DD-r²SCAN gives Zn on Si's site next to interstitial F in diamond cubic Si (space group Fd-3m) (net spin 1 μB at charge 0 and 0 μB at charge -1) (remark: from an extrapolated curve; such barriers missed their lab check, and real ones can be far lower) a classical capture barrier from the configuration-coordinate curves (electron capture at charge 0) of 0.37 eV and a classical capture barrier from the configuration-coordinate curves (hole capture at charge -1) of 0.28 eV.
optB88-vdW//rev-vdW-DF2 predicts that the SiH3CH3* → CH3* + SiH3* step on Si-terminated C54 TiSi2(111) at a CH3CH(CH3)O pre-coverage of 4.4 nm⁻² (surface cell area 1.36 nm²) (remark: the same calculation in rev-vdW-DF2 missed its lab check on clean surfaces' barriers; the layer has a lower arrangement that the search missed; the surface itself rearranges; counts from the reactant's rearranged layer; the top may be too high, as its layer is in a higher form than the reactant's; the search may have missed a lower arrangement of the layer; it binds differently on the clean surface) has an energy of the transition state less that on the clean surface, both relative to the gas of 1.28 eV.